{"compound": "RuCo3Cu", "space_group": "R3m", "method": "MS1", "magnetization M [Bohr magnetons per atom]": 1.06}
{"compound": "KRuF6", "space_group": "R-3", "method": "DD-r2SCANH", "magnetization M [Bohr magnetons per atom]": 0.38}